First-principles data

## VAg3Se4 (#215), neutral vacant Ag site
r2SCAN with the RPA's correction results
energy of a vacancy of Ag with the RPA's correction: 0.74 eV